Simulation summary

1T-platinum(IV) selenide (P3̄m1); PBE+D3(BJ); DOS near E_F (about ±0.2 eV): 0.233 states/eV per atom
vanadium molybdenum arsenide (VMoAs₂) (P3̄m1); PBE; DOS near E_F (about ±0.2 eV): 0.595 states/eV per atom; ⟨v_F⟩: 3.154 10⁵ m/s
GeSnV (Fdd2); rVV10; DOS near E_F (about ±0.2 eV): 0.677 states/eV per atom; electron spin polarization in an energy window around E_F: 30.65 %; maximum local spin moment: 0.633 μB
metallic silver, (110) facet, 8.5 Å thin film; revPBE (remark: doubtful); DOS near E_F (about ±0.2 eV): 0.318 states/eV per atom
lithium zinc germanide (Li₂ZnGe) (F4̄3m), (110) facet, 8.6 Å thin film; LDA; DOS near E_F (about ±0.2 eV): 0.091 states/eV per atom
FeSi-type AlPt; PBE (remark: doubtful); DOS near E_F (about ±0.2 eV): 0.187 states/eV per atom
palladium, film with its surfaces parallel to the (101̄0) planes, ≈9-Å-thick layer; LDA; DOS near E_F (about ±0.2 eV): 1.673 states/eV per atom
NbRuCoAl (P4mm), (110) surface, 6.5 Å film; PBEsol (remark: doubtful); DOS near E_F (about ±0.2 eV): 0.540 states/eV per atom
CMoNZr (P3m1); LDA; DOS near E_F (about ±0.2 eV): 0.377 states/eV per atom; ⟨v_F⟩: 3.766 10⁵ m/s; Hill shear modulus: 160.7 GPa; VRH-averaged elastic modulus E: 411.6 GPa; stiffness matrix element C11: 523.9 GPa; stiffness matrix element C12: 220.6 GPa
titanium vanadium oxide (TiVO₄) (Cmmm); PBEsol; DOS near E_F (about ±0.2 eV): 0.464 states/eV per atom; electron spin polarization in an energy window around E_F: 97.30 %; maximum local spin moment: 0.916 μB
intermetallic PtPdZn₂ (Cmcm), (010) facet, 8.1 Å thin film; PBEsol (remark: doubtful); DOS near E_F (about ±0.2 eV): 0.360 states/eV per atom
rock-salt LaSb (Fm-3m), (110) surface, 9.1 Å film; PBEsol (remark: doubtful); DOS near E_F (about ±0.2 eV): 0.216 states/eV per atom
intermetallic LaY₂ (P6̄m2); PBEsol; DOS near E_F (about ±0.2 eV): 1.820 states/eV per atom
BOW₄ (I4̄m2), (100) facet, 6.5 Å thin film; PBE; DOS near E_F (about ±0.2 eV): 0.452 states/eV per atom
Co (Fm-3m), (110) surface, 7.5 Å film; PBEsol; DOS near E_F (about ±0.2 eV): 1.118 states/eV per atom; electron spin polarization in an energy window around E_F: -73.89 %; maximum local spin moment: 1.872 μB
LiCrRu2 (Fm-3m), (110) surface, 6.2 Å film; r2SCAN (remark: doubtful); DOS near E_F (about ±0.2 eV): 1.024 states/eV per atom